First-principles data

Crystal & Theory & Remark & Electron barrier [eV] & Hole barrier [eV] \\
\hline
P6$_3$/mmc Zr(0001) on top of I$\bar{4}$2d CuAlSe$_2$(101) & r²SCAN+rVV10 with HSE06 band edges & this method failed a lab check: a barrier's change between two metals on one substrate & 0.62 & 1.69 \\
Ti3SiC2 on ZnSe(001) & r²SCAN with HSE06 band edges & this method failed a lab check: a barrier's change between two contacts on one III–V crystal; this method failed a lab check: a barrier's change between two nitrides or other such compounds on Si or Ge & 0.92 & 1.37 \\
P6/mmm ThIr$_5$(10$\bar{1}$0) on top of Pnma BaI$_2$(001) & r²SCAN+rVV10 with HSE06 band edges & this method failed a lab check: a barrier's change between two metals on one substrate & 0.92 & 2.98 \\
Si(111) covered by CoAs & r²SCAN with HSE06 band edges & this method failed its lab check & 0.50 & 0.62 \\